| crystal | symmetry | method | result | lab value |
|---|---|---|---|---|
| Y3AsTe2Cl2 | Cmmm | DFT-r2SCAN | density 4.48 g/cm³; energy above competing phases 42 meV/atom; cohesive energy 4.79 eV/atom | - |
| rhombohedral As3Pt4Sn6Te3 | R3 | DFT-r2SCAN | density 8.73 g/cm³; energy above competing phases 52 meV/atom; cohesive energy 4.02 eV/atom; states at Fermi level 0.24 per eV per atom | - |
| Ag(BF4)F | C2/c | DFT-r2SCAN | density 3.51 g/cm³; energy above competing phases 11 meV/atom; cohesive energy 4.24 eV/atom | - |
| K3Au3Sb2 | R-3m | DFT-PBE | density 6.21 g/cm³; energy above competing phases -61 meV/atom; cohesive energy 2.61 eV/atom | - |
| tetragonal AsV2 | I4/mmm | DFT-r2SCAN | density 6.73 g/cm³; cohesive energy 4.62 eV/atom; states at Fermi level 0.69 per eV per atom | AsV2 (phase not stated): density 6.39 g/cm³ |
| Cs2Se | P-3m1 | r²SCAN+rVV10 | density 4.13 g/cm³; cohesive energy 2.61 eV/atom | Cs2Se (phase not stated): density 4.39 g/cm³ (pycnometric), cohesive energy 2.85 eV per atom (heats of formation) |
| LaPtAl | P63/mmc | DFT-r2SCAN | density 8.56 g/cm³; energy above competing phases 93 meV/atom; cohesive energy 5.43 eV/atom; states at Fermi level 0.77 per eV per atom | - |
| YCmH3 | Fd-3m | DFT-r2SCAN | density 7.74 g/cm³; cohesive energy 3.60 eV/atom; states at Fermi level 0.356 per eV per atom | - |
| NiPtF6 | R-3 | DFT-r2SCAN | density 6.42 g/cm³; energy above competing phases -86 meV/atom; cohesive energy 3.78 eV/atom | density 6.35 g/cm³ (LiSbF6 type, powder) |
| monoclinic CsO3P | P2_1 | DFT-r2SCAN | density 3.54 g/cm³; energy above competing phases 18 meV/atom; cohesive energy 4.95 eV/atom | - |
| Ni2(AsO4)F | I41/amd | PBE+U | density 4.56 g/cm³ | - |
| monoclinic Cs2O3TeW | C2/m | DFT-PBEsol | density 5.02 g/cm³ | - |
| B2 GdZn | - | DFT-PBE | density 7.88 g/cm³; energy above competing phases -63 meV/atom; cohesive energy 2.75 eV/atom; states at Fermi level 1.05 per eV per atom | density 7.923 g/cm³ (CsCl type, powder, 302 K, X-ray diffraction) |
| tetragonal CuMn6Ru2 | I4/mmm | DFT-r2SCAN | density 8.07 g/cm³; cohesive energy 4.10 eV/atom; states at Fermi level 0.69 per eV per atom | - |
| cubic BRh6Ti2 | Fm-3m | DFT-PBE | density 9.80 g/cm³; energy above competing phases -65 meV/atom; cohesive energy 6.38 eV/atom; states at Fermi level 0.61 per eV per atom | - |
| orthorhombic CuFeKSe2 | Cccm | r²SCAN+rVV10 | density 4.89 g/cm³; energy above competing phases 7 meV/atom; cohesive energy 3.80 eV/atom | - |
| orthorhombic PtSb2Sn | Immm | DFT-PBE | density 8.57 g/cm³; energy above competing phases 37 meV/atom; cohesive energy 3.84 eV/atom; states at Fermi level 0.398 per eV per atom | - |
| orthorhombic AsKMn4S3 | Amm2 | DFT-r2SCAN | density 3.13 g/cm³; energy above competing phases 36 meV/atom; cohesive energy 3.82 eV/atom | - |
| monoclinic CaCo3O6 | Cm | DFT-r2SCAN | density 4.69 g/cm³; cohesive energy 5.06 eV/atom; states at Fermi level 0.23 per eV per atom | - |
| tetragonal O6Sr2TaY | I4/m | DFT-r2SCAN | density 6.36 g/cm³; energy above competing phases 16 meV/atom; cohesive energy 6.73 eV/atom | - |
| triclinic H5I3NP | P-1 | r²SCAN+D4 | density 3.33 g/cm³; energy above competing phases 28 meV/atom | - |
| half-Heusler AuBiCa | - | DFT-r2SCAN | density 8.99 g/cm³; energy above competing phases -102 meV/atom; cohesive energy 3.41 eV/atom; states at Fermi level 0.09 per eV per atom | - |
| K2UTcO6 | R-3m | DFT-r2SCAN | density 5.52 g/cm³; energy above competing phases 107 meV/atom; cohesive energy 5.46 eV/atom | - |
| BiCdS2Cl | Pnma | r²SCAN+rVV10 | density 5.92 g/cm³; energy above competing phases -31 meV/atom; cohesive energy 3.11 eV/atom | - |